Computed values

RPBE//rev-vdW-DF2 predicts that the reaction Ni(CH3C(O)CHC(CH2)O)(acac)* → Ni(acac)* + CH3C(O)CHC(CH2)O* on Al-terminated NiAl(100) (acac: acetylacetonate) (remark: this method puts whole depositions too far uphill) has a reaction energy at infinite separation of the adsorbed species of -1.18 eV. RPBE//rev-vdW-DF2 gives the cyclo[CH₂CH₂CH₂CHCH]* → cyclo[CH₂CH₂CHCHCH]* + H* step on NiSi(010) (mixed Ni/Si termination, axes b < a < c) (remark: not checked against measurements) a reaction energy at infinite separation of the adsorbed species of 0.40 eV. RPBE//rev-vdW-DF2 predicts that the reaction Ir(CH2CHCH2)3* → Ir(CH2CHCH2)2(CH2CHCH)* + H* on Ir(100) (remark: this method puts whole depositions too far uphill) has a reaction energy at infinite separation of the adsorbed species of -2.69 eV. PBE0-D3(BJ) on r²SCAN+rVV10 geometries gives the reaction Sn-O + CH3OH → Sn-OCH3 + H-O of one molecule with one Sn-O bond in amorphous SnO2 (mean over 3 typical bonds) (remark: the same calculation in r2SCAN+rVV10 missed its lab check on reaction energies; a learned potential made the glass; the search is unsure in glasses with a metal; many such bonds gave no path; at some sites the attacked bond doesn't fully break; at some sites it includes a lasting rearrangement of the glass) a reaction energy relative to the gas-phase molecule and the pristine glass (negative = exothermic) of 2.79 eV. rev-vdW-DF2 predicts that the cleavage of N(CH₃)₃* into CH₃N(CH₂)CH₃* and H* on Al/Cu-terminated η2-CuAl(001) (setting with b shortest and a longest) (remark: not checked against measurements) has a reaction energy at infinite separation of the adsorbed species of -0.05 eV. RPBE//r²SCAN+rVV10 gives the ligand transfer F* + BBr3 → Br* + BFBr2, which hands Br to a top Zn atom (originally bonded to 5 F) on ZnF2(110) (1.65 nm² cell) (remark: not checked against measurements; the product has a lower form) a reaction energy at infinite separation of both reactants and products of -0.40 eV and an E_des(product) of -0.26 eV. r²SCAN+rVV10 predicts that the reaction Ge-S + HBr → Ge-Br + H-S of one molecule with one Ge-S bond in amorphous GeS2 (at one 2.14 Å bond picked for a low product, with the attacked Ge bonded to 3 S, and the leaving S to 2 Ge at an angle of 104° to the bond) (remark: this method missed its lab check on reaction energies; a learned potential made the glass; the molecule splits at another bond first; the attacked bond doesn't fully break) has a reaction energy relative to the gas-phase molecule and the pristine glass (negative = exothermic) of -1.09 eV. rev-vdW-DF2 predicts that the bond-breaking step that turns adsorbed Hf(NH₃)I into adsorbed Hf(NH₂)I plus hydrogen adatom on Hf/N-terminated HfN(100) (remark: this method puts whole depositions too far uphill) has a reaction energy at infinite separation of the adsorbed species of -1.76 eV. RPBE//rev-vdW-DF2 predicts that the isomerization of adsorbed cyclo[C(CH₃)(NCH₃)N(CH₃)SiH] to adsorbed SiHN(C(CH₃)(NCH₃))(CH₃) on the (111) facet of Ni (remark: not checked against measurements) has a reaction energy at infinite separation of the adsorbed species of -0.95 eV. r²SCAN+rVV10//rev-vdW-DF2 predicts that the bond-breaking step that turns adsorbed N(CH₃)₂ into adsorbed CH₃NCH₂ plus hydrogen adatom on Al/Ru-terminated RuAl(110) (remark: not checked against measurements; the slab's lower magnetic state isn't used) has a reaction energy at infinite separation of the adsorbed species of -0.88 eV. optB88-vdW//rev-vdW-DF2 gives the surface reaction AlH₂Br_ads → AlH₂_ads + Br_ads on single-crystal W(110) (remark: this method puts whole depositions too far uphill) a reaction energy at infinite separation of the adsorbed species of -0.15 eV. RPBE//rev-vdW-DF2 gives the reaction cod* → cyclo[CH2CH2CHCHCH2CHCHCH]* + H* on Rh(100) (cod: 1,5-cyclooctadiene) (remark: not checked against measurements) a reaction energy at infinite separation of the adsorbed species of -0.41 eV. rev-vdW-DF2 predicts that SiH₂Cl₂* dissociation to SiH₂Cl* + Cl* on the (111) face of Si-terminated CoSi₂ carrying 1.3 ⁱPr-amd per nm² (1.49 nm² cell, iPr-amd: N,N'-diisopropylacetamidinate) (remark: not checked against measurements) has a reaction energy at infinite separation of the adsorbed species of -0.91 eV. r²SCAN+rVV10//rev-vdW-DF2 predicts that the bond-breaking step that turns adsorbed SiHF₂ into adsorbed SiF₂ plus hydrogen adatom on Si/Ti-terminated Ti₅Si₃(0001) (remark: not checked against measurements; run without spin, with rev-vdW-DF2's change with spin added; the program warned about an electronic state) has a reaction energy at infinite separation of the adsorbed species of -0.79 eV. r²SCAN+rVV10 predicts that the reaction P=O + HCl → P(Cl)-OH of one molecule with one P=O bond in amorphous Si₂₈B₆P₄O₇₅ (BPSG, 3 B : 2 P : 14 Si) (at one 1.46 Å bond picked as typical, with the attacked P bonded to 4 O, and the double bond's O to 1 P) (remark: this method missed its lab check on reaction energies; the glass is a bond-switching model; the molecule splits at another bond first) has a reaction energy relative to the gas-phase molecule and the pristine glass (negative = exothermic) of 0.80 eV. RPBE//r²SCAN+rVV10 gives the reaction SiH2Cl2 → SiH2Cl* + Cl* (dissociative adsorption) on Nb(110) surface, no adsorbates or surface termination groups (slab model with a 1.23 nm² lateral cell) (remark: not checked against measurements; other bonds change too) a reaction energy from separated reactants to product of -3.93 eV.